{"formula": "durangite (NaAl(AsO4)F)", "xc": "DFT-r2SCAN", "conduction-band effective mass [m₀]": 0.49}
{"formula": "Sc2Pd3In2", "sg": "R-3m, #166", "xc": "DFT-r2SCAN", "mean atomic volume [Å3/atom]": 19.2}